At the HSE06-D3(BJ)//r2SCAN+rVV10 level, the reaction In(OiPr)2* + F* → In vacancy + InF(OiPr)2(g) at a top In atom (originally bonded to 3 O and 3 F) on fluorinated bixbyite In₂O₃(111) with 3.4 F/nm² (cell area 1.78 nm²) (remark: not checked against measurements) shows a desorption energy of the etch product of 6.94 eV.